First-principles data

orthorhombic rhodium silicide in Pnma, B at an interstitial site (B_i), in equilibrium with B2H6 and H2 at 1 bar each, compound phases excluded by DFT (r2SCAN) (remark: not checked against measurements) => log10 of the solubility in B atoms per host atom (100 °C) -12.9, log10 of the solubility in B atoms per host atom (400 °C) -4.9
cubic ruthenium aluminide in Pm-3m, B at an interstitial site (B_i), in equilibrium with B2H6 and H2 at 1 bar each, compound phases excluded by RPBE on rescaled r²SCAN geometries (remark: not checked against measurements; beyond the dilute limit, so only a formal value) => log10 of the solubility in B atoms per host atom (400 °C) -0.8, log10 of the solubility in B atoms per host atom (800 °C) 1.5
cubic rhodium metal in Fm-3m, B at an interstitial site (B_i), in equilibrium with B2H6 and H2 at 1 bar each, compound phases excluded by r²SCAN+rVV10 on rescaled r²SCAN geometries (remark: the same calculation in r2SCAN missed its lab check on heats of solution; beyond the dilute limit, so only a formal value) => log10 of the solubility in B atoms per host atom (100 °C) 9.3, log10 of the solubility in B atoms per host atom (400 °C) 7.4, log10 of the solubility in B atoms per host atom (800 °C) 6.7
TiC in Fm-3m, interstitial B, under 1 bar each of B2H6 and H2, if no compound forms by RPBE on rescaled r²SCAN geometries (remark: not checked against measurements) => log10 of the solubility in B atoms per host atom (100 °C) -18.2, log10 of the solubility in B atoms per host atom (400 °C) -7.9, log10 of the solubility in B atoms per host atom (800 °C) -3.0
tetragonal titanium trialuminide in I4/mmm, B at an interstitial site (B_i), in equilibrium with B2H6 and H2 at 1 bar each, compound phases excluded by PBEsol on rescaled r²SCAN geometries (remark: not checked against measurements) => log10 of the solubility in B atoms per host atom (100 °C) -6.3
CuAl2 in I4/mcm, interstitial B, under 1 bar each of B2H6 and H2, if no compound forms by DFT (r2SCAN) (remark: not checked against measurements; beyond the dilute limit, so only a formal value) => log10 of the solubility in B atoms per host atom (800 °C) 0.7